DFT results

| crystal | space group | functional | result |
|---|---|---|---|
| Sr₂CdCl₄F₂ | P-4m2, no. 115 | the Bethe-Salpeter equation (on r2SCAN's bands) | lowest singlet exciton binding energy from the Bethe–Salpeter equation 0.771 eV; energy offset ΔE of the lowest optically bright exciton from the lowest singlet state 0.000 meV; total oscillator strength of the lowest bright exciton 1.72 per nm³; oscillator strength of the first bright exciton along its strongest polarization direction 2.6 per nm³; E(S1) − E(T1) 144.6 meV |
| Zr₁₁Rh₇ | P1, no. 1 | r²SCAN | cell volume per atom 19 Å³/atom |
| WCoP₂ | P6₃/mmc, no. 194 | r²SCAN | r2SCAN plasma frequency 4.47 eV; electrical resistivity of a square nanowire 8 nm wide at 300 K (r2SCAN) 27.4 micro-ohm cm; r2SCAN electron-phonon resistivity at 77 K in the Ziman approximation 3.25 micro-ohm cm; temperature coefficient of the phonon-limited resistivity at 300 K in r2SCAN 0.39 % per K; electron transport lifetime τtr at 300 K (Drude model, r2SCAN) 9.3 fs; r2SCAN electrical resistivity anisotropy ratio (max/min) 1.63 |
| Na₂Be₃Al₂F₁₄ | P1, no. 1 | r2SCAN+rVV10 | theoretical bandgap energy 6.6 eV |